Compound; Symmetry; System; Theory; Remark; Result; experiment
Al1 Co2 Ge1; Fm-3m, cubic; neutral point defect Al_Co, 32-atom supercell; DFT-r2SCAN; -; "electronic density of states near the Fermi level (within about 0.4 eV) 0.263 states/eV per atom; spin polarization near the Fermi level 25.05 %; max. atomic spin moment ms 0.895 μ_B"; -
NbVW2O10; C2; -; DFT-r2SCAN; -; "density ρ 6.643 g/cm^3; average nearest-neighbour interatomic distance 1.869 Å; cell length a 8.392 Å; b-axis length 6.103 Å; unit cell dimension c 7.353 Å; ∠(a, c) of the conventional cell 116.9 degrees"; -
CaTiGeO5; C2/c; V substituting for Ti, 1 in 4; DFT-r2SCAN; -; substitution energy E_sub 2.08 eV; -
Au2 Ga1 La1 Si1; P4/nmm, tetragonal; -; DFT-r2SCAN; -; electronic density of states near the Fermi level (within about 0.4 eV) 0.349 states/eV per atom; -
cubic Laves phase NbCr2; -; point defect Bi_Cr, site fraction 1/16; r2SCAN+rVV10; -; electronic density of states near the Fermi level (within about 0.4 eV) 0.929 states/eV per atom; -
Cs1 I2; C2/m, monoclinic; -; CAM-B3LYP; -; atomic volume 62.3 Å³/atom; -
Fe11 Si5; Pm-3m, cubic; point defect In_Si (site 3 of 3), site fraction 1/10; DFT-PBEsol; -; substitution energy E_sub 3.05 eV; -
Ag1 Ga4 Zn7; P-3m1, trigonal; point defect Li_Ag, site fraction 1/4; optB88-vdW; doubtful: it includes the strain energy of another functional's geometry; substitution energy E_sub -0.50 eV; -
In2 Te1; Cmcm, orthorhombic; (1 0 0) face, d_slab = 4.3 Å; DFT-r2SCAN; -; surface energy σ 0.31 J/m²; -
Ag2 In1 Mg2; P4/mbm, tetragonal; (1 0 0) face, d_slab = 3.8 Å; r2SCAN+SOC; -; workfunction 3.86 eV; -
spinel CdCr2S4; Fd-3m; P substituting for S, 12.5% P; HSEsol; -; "computed maximum gap around the Fermi energy 0.847 eV; computed energy gap between occupied and unoccupied states 0.000 eV; net spin magnetization integrated over the cell 11.07 μ_B; max. atomic spin moment ms 3.135 μ_B"; undoped CdCr2S4 (spinel, Fd-3m): optical gap = 1.6 eV (300 K, approximate)
Co1 In1 Pt6; Pmmm, orthorhombic; point defect Fe_Co, site fraction 1/4; DFT-r2SCAN; doubtful; substitution energy E_sub -0.77 eV; -
Cd2 Mg1 Se3; P-3m1, trigonal; (11-20) face, d_slab = 7.9 Å; DFT-HSE06; -; EA 4.39 eV; -
Ag5 Al7; Pm, monoclinic; point defect Pt_Ag (site 4 of 5), site fraction 1/10; DFT (LDA); -; electronic density of states near the Fermi level (within about 0.4 eV) 0.317 states/eV per atom; -
Co1 In2 Ni2; P-3m1, trigonal; -; SOGGA11; -; "electronic density of states near the Fermi level (within about 0.4 eV) 1.170 states/eV per atom; spin polarization near the Fermi level -51.42 %; max. atomic spin moment ms 1.631 μ_B"; -
C8 La1; P6/mmm, hexagonal; (10-11) face, d_slab = 9.5 Å; r2SCAN+SOC; -; workfunction 1.84 eV; -